Formula	Case	Theory	Remark	Result
gas-phase reaction BCl3(SMe2) → BCl3 + Me2S	-	r2SCAN-D4//PBE0-D3(BJ)	this method missed its lab check	bond dissociation enthalpy at 298 K 67.1 kJ/mol
an intermediate of the gas-phase ligand exchange TiI4 + BCl3 → TiClI3 + BCl2I	singlet, with both the old and the new bonds	ωB97X-D3(BJ)	-	Ti–I separation for the bond that undergoes scission in the reaction 2.70 Å; Mayer bond order of the reaction's scissile Ti–I bond 0.82; B–Cl separation for the bond that undergoes scission in the reaction 1.91 Å; Mayer bond order of the reaction's scissile B–Cl bond 0.85; titanium–chlorine distance for the bond that the reaction forms 2.49 Å; Mayer bond order of the Ti–Cl bond formed in the reaction 0.59
a-HfAl2O5	one He atom, one amorphous cell, at its Al2Hf2O4 ring bottleneck, nearest atom 1.59 Å from the center in the gas-free matrix, minimum penetrant–matrix distance He–O 1.99 Å	r2SCAN+rVV10	not checked against measurements; a learned potential made the glass	permeation barrier (highest point on the lowest-barrier path through the glass, relative to the free gas) 1.67 eV; E_a for diffusion (highest transition state on the easiest route through the glass vs. the most stable site) 1.40 eV; zero-point energy (ZPE) correction to the energy barrier for permeation 0.08 eV
methylated amorphous SiO2 (a model of SiOCH), with 2.8 Si-CH3 and 1.4 OH per nm²	reaction O-H* + TiBr4 → O-TiBr3* + HBr, 1.45 nm² cell	HSE06-D3(BJ)//r2SCAN+rVV10	not checked against measurements; one patch of a glass that a learned potential made; the slab may have a lower form	reaction energy to the adsorbed products, relative to the separated reactants -0.77 eV; energy of the separated products relative to the separated reactants -0.38 eV; ΔE_rxn (separated reactants → separated products, surface annealed) -0.52 eV; ΔE_des (gaseous product) 0.39 eV